Compound  System  Method  Remark  Net Ir growth per cycle (400 °C) [atoms/nm²]
Ir(CH<sub>2</sub>CHCH<sub>2</sub>)(CO)<sub>3</sub>/O<sub>3</sub> thermal ALD process for Ir on Ir(211)  doses: 10 Pa for 2 s then 100 Pa for 10 s, with 5 s purges  a mean-field microkinetic model on optB88-vdW//rev-vdW-DF2 (worse than guessing on published processes)  this model missed its lab check; every site acts as a step edge in the model; the precursor already loosens a ligand as it lands; the model has no sink for the precursor's carbon, so any that stays limits growth; crowding rests on a rough rule; saturation is unsure, as dense layers rebuild the surface; unlimited, CVD-like growth from an endless supply of gas, with solid C favoured; the outcome rests on a by-product's vapour pressure, which is very unsure  280